Simulation summary

With DD-r2SCANH, we obtain for CsBr<sub>2</sub> in C2/m a calculated lowest direct band-gap energy E<sub>dir</sub> of 4.029 eV.